Calculated properties

Within r²SCAN+rVV10, ordered Mg$_{0.5}$Cd$_{0.5}$GeAs$_{0.5}$P$_{1.5}$ (space group P1) is found to have an incompressibility of 71 GPa. AgTa4S8 (space group P63/mmc) was studied in DFT (r2SCAN), where its incompressibility equals 59 GPa. ordered Rb$_{0.5}$Na$_{0.5}$CuTe (space group P$\bar{3}$m1) was studied in DFT (r2SCAN), where its incompressibility equals 34 GPa. Ag2WO4 (space group Fd-3m) was studied in DFT (PBEsol), where its incompressibility equals 86 GPa. Within DFT (r2SCAN), CsRu$_2$Ir$_2$Ga$_2$As$_2$ (space group P$\bar{4}$m2) is found to have an incompressibility of 67 GPa. Within r²SCAN+U, Mg$_2$MnGeO$_6$ (space group R3) is found to have an incompressibility of 185 GPa. Within DFT (r2SCAN), Mg(NH$_2$)F (space group Pmm2) is found to have an incompressibility of 29 GPa. Within DFT (PBEsol), AcNi$_2$B$_2$ (space group I4/mmm) is found to have an incompressibility of 122 GPa.